First-principles data

Mn4Co5Ga (P4/mmm, tetragonal)
functional: r2SCAN
mean Bader basin volume (Mn): 10.6 Å³
mean Bader basin volume (Co): 12.4 Å³
mean Bader basin volume (Ga): 11.7 Å³

Y3Pt7Cu2 (R-3m, rhombohedral)
functional: r2SCAN
colour CIELAB (L*): 82
colour CIELAB (a*): -1
colour CIELAB (b*): -1
colour CIELAB (C*): 1

Rb3Tl2Cl3F2 (I4/mmm, tetragonal)
functional: r2SCAN+rVV10
electron density of states mass: 4.3 m_e
effective density of conduction states at 300 K: 2.2e+20 per cm³
distance to the next conduction band: 0.00 eV
hole mass: 4.0 m_e
hole density of states mass: 7.4 m_e
effective density of valence states at 300 K: 5e+20 per cm³

Na2Pb2USe6 (C2/m, monoclinic)
functional: r2SCAN+rVV10 shifted to the HSE06 gap
refractive index at long wavelengths: 2.79
electronic permittivity: 7.77
refractive index at 589 nm: 3.52
birefringence at long wavelengths: 0.414
birefringence at 589 nm: 1.026
onset of direct absorption at 1 per μm: 2.09 eV